Calculated properties

Hf1 Se2 Te2 V1, atomically thin sheet, uniaxial ε = +1% along the shortest lattice translation by GGA-PBE (remark: doubtful) → vacuum work function 5.19 eV
monoclinic Al1 Na5 S2 Se2 (P21) by LDA (remark: doubtful: it includes the strain energy of another functional's geometry) → formation enthalpy -1.16 eV atom⁻¹